Calculated properties

amorphous indium gallium oxide with an atomic In:Ga ratio of 1:2, In atom (bonded to 5 O and 1 H; to 5 O without the defect; 1.97 Å from the defect) at an O vacancy holding one H (charge +1; as H on metal; the missing O was bonded to 2 In and 1 Ga; nearest metals Ga at 1.9 Å, In at 2.2 Å, In at 2.4 Å, Ga at 3.0 Å and Ga at 3.4 Å)
functional: HSE06 on r2SCAN geometries
remark: such values missed their lab check, which had only other elements; a learned potential made the glass; the sign means little, as η is near 1
C_Q(¹¹⁵In): 216 MHz

adsorbed MoF6 on the O-terminated TiN(111) surface, where O fully occupies the next N layer and every third O carries one H, molecular adsorption, coverage 1.08 nm⁻²
functional: r2SCAN+rVV10
remark: an idealized termination; a bond of the surface opens
d_min(Mo_ads-Ti_surf): 2.53 Å
d_min(F_ads-Ti_surf): 2.01 Å
length of the shortest O-H···F H-bond, measured from the surface H atom to the acceptor: 1.76 Å
largest Δr(Mo–F) upon adsorption: 0.289 Å

a-InGaZnO4, O atom (neighbours Ga at 2.03 Å (which has 5 O), Zn at 2.06 Å (4 O), In at 2.09 Å (5 O), In at 2.32 Å (6 O); 2.78 Å from the defect) at an O vacancy holding one H (charge +1; as H on metal; the missing O was bonded to 1 In, 1 Ga and 2 Zn; nearest metals Ga at 1.9 Å, In at 2.3 Å, Zn at 2.6 Å, Zn at 3.1 Å and In at 3.6 Å)
functional: r2SCAN ΔSCF
remark: not checked against measurements; a learned potential made the glass; includes a lasting rearrangement of the glass; without the cell's charged background, about 0.2 eV higher per unit of positive charge
XPS chemical shift ΔEb of the O 1s level relative to its mean in the defect-free film: 0.07 eV

α-cristobalite SiO2(101) with 4.9 single silanols per nm², Ga atom (in Cl3GaHHfO2; bonded to 2 O, and to 2 O of the surface) of the adsorbed product of the step Ga-O-H* + HfCl4 → Ga-O-HfCl3* + HCl (earlier: GaMe3 binds at O-H and loses Me as CH4, then H2O replaces the grafted group's Me with OH, releasing CH4 (twice)), coverage 0.61 per nm²
functional: PBEsol ΔSCF on r2SCAN+rVV10 geometries
remark: its lab check passed, but had no case like this; its calibration, in a metal, may not carry over; the product may have lower forms
Ga 2p3/2 core-level binding energy (CLBE, from the surface's pre-adsorption vacuum level, aligned to one measured peak): 1123.79 eV

bare Ru(0001), tricarbonyl(trimethylenemethane)ruthenium adsorbed on a full inhibitor layer of iodoethane (bound by EtI → C2H4* + I* + ½ H2; 2.5 per nm²), less one molecule per cell,, 1.57 nm² cell
functional: optB88-vdW//r2SCAN+rVV10
remark: not checked against measurements; the inhibitors move aside, over an unknown barrier
molecular ΔE_ads (negative for binding): -2.72 eV

vacancy-compensated Al-doped Pca2₁ HfO2, Al on 12.5% of cation sites and vacancies on 3.12% of O sites, (111) film, in-plane biaxial strain 0%, a single quasi-random Hf28Al4O62 configuration
functional: r2SCAN+rVV10
remark: not checked against measurements; a more distorted form of the stress-free polar phase is lower
mean static dielectric constant at fixed strain: 23.1
clamped out-of-plane dielectric constant of the film (static): 25.9
mean electronic dielectric constant: 4.50
long-axis (a) static dielectric constant, strain-clamped: 18.5
clamped static relative permittivity along b: 23.6
static dielectric constant along the polar c axis at fixed strain: 27.1

bcc Mo Σ33 (33.6°) asymmetric grain boundary (-2 -13 5)/(-3 -3 2) with an O interstitial, site at rank 66 of 90 in descending stability according to a machine-learned interatomic potential, solute atoms per area 0.72 nm⁻²
functional: PBEsol
remark: not checked against measurements
energy change on moving the solute from its most stable site in bulk Mo to this site (negative if bound): -0.57 eV

6-atom Co cluster on the bare, p(2×2)-reconstructed Si(100) surface with buckled dimers, best structure from the search, no reaction with the substrate
functional: r2SCAN+rVV10
remark: this method missed its lab check; an atom lies within the surface; a larger cell may hold a lower, longer shape; rests on an intact structure that is metastable against reacting with the surface
Eb = [n E_adatom/slab − E_cluster/slab − (n − 1) E_slab]/n: 0.38 eV
energy cost of splitting off one atom as an isolated adatom: 0.55 eV
average binding energy per atom of the supported cluster, free-atom reference (positive = bound): 4.24 eV
E_frag (4 + 2 atoms, fragments adsorbed): 0.98 eV
E_frag (3 + 3 atoms, fragments adsorbed): 2.02 eV

single Ni adatom on the Ta(110) surface
functional: r2SCAN+rVV10
minimum adatom–Ta distance in the ground-state adsorption geometry: 2.43 Å
height above the topmost atom of the clean surface at the most stable adsorption site: 1.72 Å
Bader charge at the lowest-energy site: -0.67 e
adatom spin moment magnitude (Hirshfeld) at the preferred adsorption site: 0.00 Bohr magnetons

three-coordinate B bonded to three Si atoms in place of a dangling-bond C near the boundary between SiO2 and the ±(0001) faces of 4H-SiC, 0.9 Å deep in 4H-SiC, interface 2, C-face (000-1) 4H-SiC/SiO2
functional: HSE06
remark: one site in one model; not checked against measurements
passivation reaction energy (negative if exothermic) exchanging atoms with α-rhombohedral B and graphite (Fermi level at mid-gap of 4H-SiC): 0.87 eV

V_O–2F complex near the interface of a-HfO2 on a-InGa3Zn2O8, z = 6.3 Å into amorphous InGa3Zn2O8, with z = 0 at interface 1
functional: HISS
remark: one site in one model; a nearby site is lower; a lower state of another sort isn't counted; a lower structure may be missing; not checked against measurements
defect passivation energy, F2 molecule reference, mid-gap Fermi level of amorphous InGa3Zn2O8 (negative = energy released): -6.41 eV
ΔE for passivation by 2 HF with H2 released, negative if exothermic, EF at mid-gap of a-InGa3Zn2O8: -0.33 eV

amorphous Si3N4 with surface densities of 4.3 NH2 and 4.3 NH per nm², reaction Ru(tmm)(CO)3 → Ru(tmm)(CO)2* + CO (Ru(tmm)(CO)3 = tricarbonyl(trimethylenemethane)ruthenium), 1.16 nm² surface unit cell, gas-phase pressure of 10 Pa
functional: transition-state theory on r2SCAN+rVV10
remark: not checked against measurements; its edge-sharing tetrahedra may be unusually reactive; one patch of a glass that a learned potential made; the slab has a lower form
Ea,des of the gaseous product at 250 °C (Arrhenius): 0.13 eV
log10 of the pre-exponential of the product desorption step in s⁻¹ at 250 °C: 14.2
log10 of the rate coefficient for desorption of the gaseous product in s⁻¹ at 250 °C: 12.9

gaseous BMe2(NCO), name: (isocyanato)dimethylborane
functional: ωB97M-V//ωB97X-D3(BJ)
energy of the relaxed cation relative to the cation at the neutral geometry: -0.41 eV

rearranged form of bare β-Ga2O3(010), after replacing 2.9 O per nm² by S, reaction O(surface) + H2S(g) → S(surface) + H2O(g), 1.37 nm² surface cell
functional: RPBE//r2SCAN+rVV10
remark: not checked against measurements
average ΔE of reaction over the coverage range from zero to the present coverage: -1.16 eV
avg. reaction energy, initial coverage 0.7 nm⁻², final coverage as stated: -1.13 eV

amorphous Ga-Zn oxide (Ga:Zn = 2:1), O atom (bonded to 1 Ga and 2 Zn; 3.32 Å from the defect) at an O vacancy (charge 0; the missing O was bonded to 3 Ga; nearest metals Ga at 1.4 Å, Ga at 1.6 Å, Ga at 2.3 Å, Ga at 3.4 Å and Zn at 3.4 Å)
functional: HSE06 on r2SCAN geometries
remark: such values missed their lab check; a learned potential made the glass; the sign means little, as η is near 1
¹⁷O quadrupole coupling C_Q (eQV_zz/h): -4.12 MHz

HF-mediated Ti–O bond scission in the TiO2 model cluster Ti(OH)2F-OTi(OH)3 in water, 3 additional explicit H₂O, etchant at 1 mol L⁻¹, path starting with binding of the new group at the metal center
functional: LC-ωPBE-D3(BJ)/SMD//B3LYP-D4
remark: this method missed its lab check; includes the metal's uptake of water; the metal may hold too few waters; forms with a further bridge, which can be much lower, were left out
Gibbs energy change ΔG for forming the prereaction complex from the separated reactants at 25 °C: -1.3 kJ/mol
ΔG‡(TS1) vs. separated reactants (Ti–F formation + H transfer, 25 °C): 18.7 kJ/mol
Gibbs free energy of the first intermediate (bond intact, new non-water ligand on the metal) relative to the separated reactants at 25 °C: -30.8 kJ/mol
Gibbs energy ΔG of transition state 2 (transfer of hydrogen) relative to the infinitely separated reactants at 25 °C: -7.0 kJ/mol
ΔG of the second intermediate vs. separated reactants (bond intact, new ligand other than H2O on the metal, 25 °C): -14.1 kJ/mol
ΔG(TS3, Ti–O cleavage) vs. separated reactants at 25 °C: 12.2 kJ/mol